DFT results

compound, space group, system, method, result
Se1 Te4 Zn5, P3m1, P substitutional on Se (PSe), "the study of a defect (r2SCAN+rVV10, against HSE06's band edges)", "defect formation energy for a midgap Fermi level, minimized over the allowed atomic chemical potentials 0.11 eV"
Ga2 O5 Zn2, R3m, -, "the study of doping limits (r2SCAN, against HSE06's band edges)", n-type doping limit below the conduction band minimum 0.027 eV; p-type doping limit above the VBM 1.95 eV